Computed values

Q: What does HSE06 trap levels in multiphonon rate equations with Poisson's equation give for four-coordinate vacancy next to Al in the HfO2 layer of a HfO2 (3 nm)/SiO2 (1.6 nm) stack with an interface dipole of +0.4 V?
A: The common logarithm of the drift in threshold voltage in mV is -0.383.